When HfZrNbN3 (space group P3m1) is calculated with PET-OMat-S (machine-learned potential), the V/N is 11.6 Å³ per atom.

When La2CoSnO6 (space group Fm-3m) (at 5 GPa) is calculated with r²SCAN, the magnetic moment is 0.30 Bohr magnetons per atom.

We ran PBE+D3(BJ) on Sn5S3Se7 (space group Cm) and found that its me* is 0.29 m_0.

When HfTiC2 (space group Pmmn) is calculated with PBEsol, the calculated density is 9.348 g/cm^3, the average distance from each atom to its closest neighbor is 2.194 Å, the lattice constant a is 3.154 Å, the unit cell dimension b is 4.477 Å, the unit-cell parameter c is 6.299 Å and the average distance from the C site to its 9 nearest neighbors is 2.519 Å.

When GaAlNSb (space group R3m) is calculated with TPSS, the calculated electronic band gap is 0.00 eV.

We ran PBE on Cs2PbMgBr6 (space group Pmm2) and found that its formation energy per atom is -1.77 eV/atom.

When CdSiN2 (space group R3m) is calculated with HSE06, the calculated direct gap Eg,dir is 0.564 eV.

We ran PBE on AsGaAl2N4 (space group Pm) (remark: doubtful: it includes the strain energy of another functional's geometry) and found that its formation energy per atom is -0.48 eV/atom.

We ran PBE on SiCO4 (space group P2) (biaxially strained by +3% in the (001) plane) and found that its calculated direct gap Eg,dir is 6.224 eV.

We ran LDA on ordered CdS0.5Se0.5 (space group P4/mmm) and found that its V/N is 20.5 Å³ per atom.

We ran r²SCAN on ZnSiO3 (space group Ibam) (biaxially strained by +2% in the (100) plane) and found that its harmonic average of the effective mass of holes over crystal directions is 1.592 m_0.

When α′-Ag3In (space group Pm-3m) (+1.6% biaxial strain in the (111) plane, other dimensions held) is calculated with PET-OMAD-S (machine-learned potential), the frequency of the lowest Γ-point optical mode (negative values denote imaginary frequencies) is 83.19 1/cm.